[PBEsol on HSE06 geometries] corundum (aluminium oxide), substitutional molybdenum impurity at the aluminum site (Mo_Al), charge -1, spin 1, about C3 symmetry, nucleus: Al with 6 O at 1.85 to 2.00 Å, 3.57 Å from the atom with the most spin, mean of 3 alike (remark: the isotropic part lacks core polarization): ²⁷Al Fermi contact coupling A_iso = 8.28 MHz, ²⁷Al anisotropic hyperfine constant b (A∥ = a + 2b) = 0.70 MHz
[DD-PBE0 on HSE06 geometries] wurtzite aluminium nitride [P63mc], magnesium–hafnium defect pair (Mg_Al–Hf_Al), charge -1, spin 1/2, about Cs symmetry, nucleus: Al with 4 N at 1.89 to 1.93 Å, 2.98 Å from the atom with the most spin, mean of 2 alike (remark: the isotropic part lacks core polarization): ²⁷Al Fermi contact coupling A_iso = 12.9 MHz, ²⁷Al anisotropic hyperfine constant b (A∥ = a + 2b) = 8.01 MHz